Q: What does PET-OMat-S (machine-learned potential) give for Mg2MnNi3 (P63/mmc)?
A: The ΔH_f is -0.20 eV/atom.

Task: estimate the r2SCAN result for tetragonal Ni4Cu5 (I4/mmm).
Answer: ΔH_f 0.05 eV/atom

Q: What does PBEsol+D3 give for CdAlAsSe (R3m) (remark: doubtful: it includes the strain energy of another functional's geometry)?
A: The ΔH_f is -0.50 eV/atom.

Q: What does HSE06 give for Fr2AgAuCl6 (I4/mmm)?
A: The ΔH_f is -1.16 eV/atom.

Task: estimate the vdW-DF-C09 result for monoclinic InCl3 (C2/m).
Answer: ΔH_f -1.39 eV/atom
Experiment gives it a formation enthalpy of -128.4 kcal/mol (298 K).

Q: What does BEEF-vdW give for monoclinic Al3GaS4I4 (Cm)?
A: The ΔH_f is -0.96 eV/atom.

Task: estimate the MACE-MPA-0 (machine-learned potential) result for triclinic NaScAsPO7 (P1).
Answer: ΔH_f -2.44 eV/atom

Task: estimate the PBEsol result for tetragonal RbNaMg2P2 (P4mm).
Answer: ΔH_f -0.60 eV/atom

Task: estimate the r²SCAN+rVV10 result for tetragonal CaNi4Ge6 (I-42m).
Answer: ΔH_f -0.27 eV/atom

Q: What does WC give for Ni3Fe5 (Cmmm) (remark: doubtful: it includes the strain energy of another functional's geometry)?
A: The ΔH_f is -0.01 eV/atom.

Q: What does r2SCAN give for La3IrO7 (Cmcm)?
A: The ΔH_f is -2.86 eV/atom.

Task: estimate the HSE06 result for cubic V6FeIr (Pm-3).
Answer: ΔH_f -0.24 eV/atom

Q: What does WC give for monoclinic W2Pt4Ni3 (C2/m) (remark: doubtful: it includes the strain energy of another functional's geometry)?
A: The ΔH_f is -0.28 eV/atom.

Task: estimate the LDA result for tetragonal CaCoMnGe2 (I-4m2) (remark: doubtful: it includes the strain energy of another functional's geometry).
Answer: ΔH_f -0.43 eV/atom

Q: What does SevenNet-l3i5 (machine-learned potential) give for Al3Ga3As2Sb4 (C222)?
A: The ΔH_f is 0.01 eV/atom.

Q: What does r2SCAN give for trigonal Co2Ga2Sn (P-3m1)?
A: The ΔH_f is -0.04 eV/atom.

Q: What does WC give for Nb3GaC (Cmcm) (remark: doubtful: it includes the strain energy of another functional's geometry)?
A: The ΔH_f is -0.56 eV/atom.

Task: estimate the PBEsol result for hexagonal Ti4InSiC2 (P-6m2).
Answer: ΔH_f -0.82 eV/atom

Q: What does rev-vdW-DF2 give for a sheet of Li2H6PtO6 (P-3) (1 layer)?
A: The ΔH_f is -1.16 eV/atom.

Q: What does HSE06 give for tetragonal Sc3Ir2Cu (P4/mmm) (remark: doubtful: it includes the strain energy of another functional's geometry)?
A: The ΔH_f is -0.93 eV/atom.

Task: estimate the PBEsol result for tetragonal Pt8Sn (I4/mmm).
Answer: ΔH_f -0.17 eV/atom

Task: estimate the SevenNet-0 (machine-learned potential) result for tetragonal MgSc3Fe2 (P4/mmm).
Answer: ΔH_f -0.19 eV/atom

Q: What does r2SCAN give for orthorhombic CaLa2Ag5Au (Amm2)?
A: The ΔH_f is -0.38 eV/atom.

Task: estimate the PBEsol result for tetragonal FrLiZnPo2 (I-4m2).
Answer: ΔH_f -0.66 eV/atom